{"compound": "TiN(111), with a full layer of NH in the places of the next N versus amorphous HfO2 with 6.7 OH per nm²", "system": "initial uptake of MoO2Cl2 with no inhibitor, gas-phase precursor at a pressure of 10 Pa", "method": "transition-state theory on rev-vdW-DF2//r2SCAN+rVV10 (no better than guessing on published processes)", "remark": "this method missed its lab check on sticking probabilities; first steps on ideal surfaces, not a film's selectivity; one patch of a glass that a learned potential made; the limits are for a further step that takes 1 s or no time; this approach missed its lab check on selectivity", "lower limit of log10 of the uptake rate on NH-covered TiN over that on HfO2 (250 °C)": -7.1, "lower limit of log10 of the uptake rate on NH-covered TiN over that on HfO2 (400 °C)": -6.4, "lower limit of log10 of the uptake rate on NH-covered TiN over that on HfO2 (550 °C)": -5.7, "upper limit of log10 of the uptake rate on NH-covered TiN over that on HfO2 (250 °C)": -4.0, "upper limit of log10 of the uptake rate on NH-covered TiN over that on HfO2 (400 °C)": -3.9, "upper limit of log10 of the uptake rate on NH-covered TiN over that on HfO2 (550 °C)": -3.5}